We ran DFT (PBEsol) on zinc-blende stannous sulfide and found that its crystallographic density Dx is 3.802 g/cm³, its nearest-neighbor distance averaged over all atoms is 2.776 angstrom, its unit-cell parameter a is 6.410 angstrom and its shortest distance between tin and a neighbouring atom is 2.776 angstrom. Experimentally, SnS (herzenbergite, Pnma) has a density of 5.197 g/cm³ (calculated from cell, X-ray).

We ran DFT (r2SCAN) on ordered InP0.25As0.75 (No. 160) (remark: doubtful: it includes the strain energy of another functional's geometry) and found that its ΔHf is -0.38 eV atom⁻¹.

When GaB5N6 (No. 189) (under biaxial strain of -1.6% in the (11-20) plane) is calculated with rev-vdW-DF2, the average volume per atom is 9.4 A^3/atom.

We ran DFT (PBE) on Y3Pt2Ga9 (Immm) (+0.5% biaxial strain in the (100) plane) and found that its maximum first-shell bond length around platinum is 2.644 angstrom and its lattice strain Δd/d0 of the (100) planes is -0.352 %.

When ordered Mg0.8Cd0.2O (No. 87) is calculated with PBE+D3(BJ), the average volume per atom is 10.5 A^3/atom.

When TaNbO5 (No. 26) (-4.5% uniaxial strain parallel to [100]) is calculated with SevenNet-0 (machine-learned potential), the E(ε) − E(0) is 20.63 meV per atom and the tension-positive uniaxial stress is -10.73 GPa.

When a sheet of GaSe (-1.2% biaxial strain in its plane) is calculated with DFT (PBEsol), the E(ε) − E(0) is 3.169 meV per atom and the mean in-plane stress (σxx + σyy)/2 (negative in compression) is -1.197 N/m.

We ran SevenNet-0 (machine-learned potential) on HfNbO4 (No. 14) and found that its lowest q = 0 optical phonon frequency ν_opt (minus sign if imaginary) is 34.82 cm^-1.